Simulation summary

## B diffusing outward at the Ru(0001) surface, B coverage 1.7 nm⁻², lowest-energy subsurface site (depth ≤ 2.15 Å) → lowest-energy adsorption site
rev-vdW-DF2 + harmonic transition-state theory results
remark: not checked against measurements
base-10 logarithm of the rate constant in s⁻¹ at 200 °C: 1.0
base-10 logarithm of the rate constant in s⁻¹ at 300 °C: 3.1
base-10 logarithm of the rate constant in s⁻¹ at 400 °C: 4.5

## penetration of atomic fluorine into the silicon-terminated (110) surface of Mo3Si, 1.5 × 10¹⁴ F atoms/cm², migration from the most favorable site no deeper than 2.15 Å to the most favorable one 2.15–4.3 Å deep
r²SCAN+rVV10 + harmonic transition-state theory on rescaled rev-vdW-DF2 geometries and vibrations results
remark: not checked against measurements
base-10 logarithm of the rate constant in s⁻¹ at 200 °C: 6.4
base-10 logarithm of the rate constant in s⁻¹ at 300 °C: 7.5
base-10 logarithm of the rate constant in s⁻¹ at 400 °C: 8.3

## a-SiO2 with OH:Si = 1:6 (Si36O75H6 cell), reaction Si-O + HF → Si-F + H-O of one molecule with one Si-O bond, single 1.64 Å bond picked for low TS energy, attacked Si 4-fold coordinated by O, leaving O 2-fold coordinated by Si, bond angle at that O 120°
transition-state theory on r²SCAN+rVV10 results
remark: not checked against measurements; the glass is a bond-switching model; may be several orders of magnitude too high; no tunnelling or back reaction
base-10 logarithm of the unimolecular rate constant in s⁻¹ for reaction of the pre-reactive complex at 25 °C: -3.9

## gas-phase reaction SiH4 → SiH2 + H2
transition-state theory on PBE0-D3(BJ) with Lindemann falloff results
remark: the same calculation in ωB97M-V missed its lab check on main-group rates; the saddle lies below the separated products
log10 of the rate constant in s⁻¹ at 300 °C in 100 Pa of N2: -10.2

## fluorine outdiffusion at the silicon-terminated (111) surface of C54 TiSi2, axes a < b < c, the most weakly bound atom of an adsorbed layer of 4.4 F atoms/nm² (3 per cell), with the others left on the surface, from its most stable site 2.15 to 4.3 Å deep to that up to 2.15 Å deep
BEEF-vdW + harmonic transition-state theory on rescaled rev-vdW-DF2 geometries and vibrations results
remark: not checked against measurements; the clean surface is partly reconstructed; a lower route may have been missed
base-10 logarithm of the rate constant in s⁻¹ at 200 °C: 9.6
base-10 logarithm of the rate constant in s⁻¹ at 300 °C: 10.1
base-10 logarithm of the rate constant in s⁻¹ at 400 °C: 10.5

## amorphous-phase Si2N2O, reaction Si-O + H2 → Si-H + H-O of one molecule with one Si-O bond, at a typical Si–O–Si linkage of 157°, breaking bond 1.64 Å, target Si bonded to 1 O and 3 N, leaving O to 2 Si
transition-state theory on r²SCAN+rVV10 results
remark: not checked against measurements; a learned potential made the glass; may be several orders of magnitude too high; no tunnelling or back reaction
base-10 logarithm of the unimolecular rate constant in s⁻¹ for reaction of the pre-reactive complex at 25 °C: -34.3
log10 of the number of reactions per bond per second at 25 °C when equilibrated with the gas at 1 bar: -42.4

## inward diffusion of N at the Al/Sc-terminated Al3Sc(111) surface, 1.1 N atoms/nm², from its most stable site on the surface to that up to 2.15 Å deep
BEEF-vdW + harmonic transition-state theory on rescaled rev-vdW-DF2 geometries and vibrations results
remark: not checked against measurements
base-10 logarithm of the rate constant in s⁻¹ at 200 °C: 7.9
base-10 logarithm of the rate constant in s⁻¹ at 300 °C: 8.8
base-10 logarithm of the rate constant in s⁻¹ at 400 °C: 9.4

## outward diffusion of O at the ferromagnetic Ni(111) surface, 2.1 O atoms/nm², from its most stable site 2.15 to 4.3 Å deep to that up to 2.15 Å deep
RPBE + harmonic transition-state theory on rescaled rev-vdW-DF2 geometries and vibrations results
base-10 logarithm of the rate constant in s⁻¹ at 200 °C: 0.9
base-10 logarithm of the rate constant in s⁻¹ at 300 °C: 3.0
base-10 logarithm of the rate constant in s⁻¹ at 400 °C: 4.4

## amorphous-phase LaAlO3, reaction La-O + NH3 → La-NH2 + H-O of one molecule with one La-O bond, one typical reaction site, bond length 2.33 Å, first shell of the attacked La: 7 O, of the leaving O: 1 Al and 2 La at 98° and 131° to the bond
transition-state theory on r²SCAN+rVV10 results
remark: not checked against measurements; a learned potential made the glass; other bonds change too; the search is unsure in glasses with a metal; no tunnelling or back reaction
base-10 logarithm of the unimolecular rate constant in s⁻¹ for reaction of the pre-reactive complex at 400 °C: 11.8
log10 of the number of reactions per bond per second at 400 °C when equilibrated with the gas at 1 bar: -8.3
base-10 logarithm of the unimolecular rate constant in s⁻¹ for reaction of the pre-reactive complex at 900 °C: 12.4
log10 of the number of reactions per bond per second at 900 °C when equilibrated with the gas at 1 bar: -2.8

## amorphous-phase Ta2O5, reaction Ta-O + H2 → Ta-H + H-O of one molecule with one Ta-O bond, attack at Ta 5-fold coordinated by O, leaving O 2-fold coordinated by Ta with a 105° bond angle, one 1.98 Å bond chosen for low TS and product energies
transition-state theory on r²SCAN+rVV10 results
remark: not checked against measurements; a learned potential made the glass; other bonds change too; may be several orders of magnitude too high; the search is unsure in glasses with a metal; reducing the cations instead may be far more favourable; the attacked bond doesn't fully break; no tunnelling or back reaction
base-10 logarithm of the unimolecular rate constant in s⁻¹ for reaction of the pre-reactive complex at 25 °C: 1.1
log10 of the number of reactions per bond per second at 25 °C when equilibrated with the gas at 1 bar: -5.0

## the gas-phase reaction Al(N(CH3)2)2(EtCp) → AlH(N(CH3)2)(EtCp) + CH3NCH2
transition-state theory on ωB97M-V//PBE0-D3(BJ) with Lindemann falloff results
remark: this method missed its lab check on main-group rates
log10 of the rate constant in s⁻¹ at 300 °C in 100 Pa of N2: -3.4

## penetration of atomic hydrogen into the silicon-terminated (011) surface of IrSi, axes b < a < c, 1.3 H atoms/nm², from its most stable site on the surface to that up to 2.15 Å deep, no tunneling
RPBE + harmonic transition-state theory on rescaled rev-vdW-DF2 geometries and vibrations results
remark: not checked against measurements
base-10 logarithm of the rate constant in s⁻¹ at 200 °C: -1.8
base-10 logarithm of the rate constant in s⁻¹ at 300 °C: 0.8
base-10 logarithm of the rate constant in s⁻¹ at 400 °C: 2.6

## hydrogenated amorphous silicon carbon nitride (SiCN:H) with 21 at.% H (model composition Si46N32C26H28), reaction Si-H + HF → Si-F + H2 of one molecule with one Si-H bond, at one 1.49 Å bond picked as typical, with the attacked Si bonded to H at 1.49, N at 1.80, C at 1.88 and C at 1.96 Å, and the leaving H to 1 Si
transition-state theory on r²SCAN+rVV10 results
remark: not checked against measurements; the glass is a bond-switching model; this glass's gap and easiest reactions may be those of defects; may be several orders of magnitude too high; no tunnelling or back reaction
base-10 logarithm of the unimolecular rate constant in s⁻¹ for reaction of the pre-reactive complex at 25 °C: -14.2
log10 of the number of reactions per bond per second at 25 °C when equilibrated with the gas at 1 bar: -14.2

## C out-diffusion at the Al/Co-terminated CoAl(110) surface, 1.5 C nm⁻², initial state: lowest-energy site 2.15–4.3 Å deep, final state: lowest-energy site ≤ 2.15 Å deep
BEEF-vdW + harmonic transition-state theory on rescaled rev-vdW-DF2 geometries and vibrations results
remark: not checked against measurements; a whole plane shifted sideways, so it may depend on the slab's size
base-10 logarithm of the rate constant in s⁻¹ at 200 °C: 5.8
base-10 logarithm of the rate constant in s⁻¹ at 300 °C: 7.1
base-10 logarithm of the rate constant in s⁻¹ at 400 °C: 8.0

## gas-phase reaction Al(CH3CH(CH3)O)(N(CH3)2)2 → Al(CH3CH(CH2)O)(N(CH3)2) + HN(CH3)2
transition-state theory on r²SCAN-D4//PBE0-D3(BJ) with Lindemann falloff results
remark: the same calculation in ωB97M-V missed its lab check on main-group rates; the saddle lies below the separated products
log10 of the rate constant in s⁻¹ at 300 °C in 100 Pa of N2: -1.2

## B diffusing outward at the Pt(111) surface, 2.1 B nm⁻², initial state: lowest-energy site 2.15–4.3 Å deep, final state: lowest-energy site ≤ 2.15 Å deep
BEEF-vdW + harmonic transition-state theory on rescaled rev-vdW-DF2 geometries and vibrations results
remark: not checked against measurements
base-10 logarithm of the rate constant in s⁻¹ at 200 °C: -0.9
base-10 logarithm of the rate constant in s⁻¹ at 300 °C: 1.5
base-10 logarithm of the rate constant in s⁻¹ at 400 °C: 3.2